Calculated properties

WIrO4 in No. 113 by DFT (PBEsol) => unit cell dimension a 4.576 angstrom, c-axis lattice parameter 6.305 angstrom, mass per unit volume 11.07 g/cc, mean nearest-neighbour distance 1.951 angstrom, shortest interatomic distance 1.921 angstrom
NiCO3 in No. 167, Cu atom occupying a Ni lattice site (CuNi), substitution level 1/8 by DFT (PBEsol) => unit cell dimension a 4.579 angstrom, c-axis lattice parameter 14.52 angstrom, average distance from the dopant site to its 6 nearest neighbors 2.091 angstrom, relative change in volume per atom 0.489 %